r2SCAN+rVV10 run on Re(10-10) [P63/mmc]/Al4CO4(010) [Cmc21] finished: shortest distance across the interface = 2.10 Å, interface dipole potential = 0.108 eV
r2SCAN meta-GGA run on Ba2Ga3Ge (Fmmm) finished: modulus of rigidity (G) = 38 GPa, E = 89 GPa
r2SCAN meta-GGA run on SrPtGa (P213) finished: K0 = 64 GPa
r2SCAN+rVV10 run on Te2O5(001) [P21]/InSe(0001) [P-6m2] finished: W_sep = 0.213 J/m2, shortest distance across the interface = 3.05 Å, interface dipole potential = 0.0405 eV
r2SCAN+rVV10 with HSE06 band edges run on Ca3BN3(100) [P4/mmm]/TiO2(110) [P42/mnm] interface finished: valence-band edge of Ca3BN3 above that of TiO2 = 2.75 eV, conduction-band edge of Ca3BN3 above that of TiO2 = 0.666 eV
r2SCAN+rVV10 run on Au(111) [Fm-3m]/Cs2S3(110) [Cmc21] finished: shortest distance across the interface = 2.45 Å, interface dipole potential = 2.20 eV
r2SCAN+rVV10 run on AgAlSe2(101) [I-42d]/Sb2Se3(100) [Pnma] finished: W_sep = 0.271 J/m2, shortest distance across the interface = 2.74 Å, interface dipole potential = 0.613 eV
r2SCAN+rVV10 with HSE06 band edges run on LaTe(100) [Fm-3m] contact on SrCO3(101) [Pnma] (remark: this method failed a lab check: a barrier's change between two metals on one substrate) finished: barrier height ΦBn = 1.06 eV, barrier height ΦBp = 5.35 eV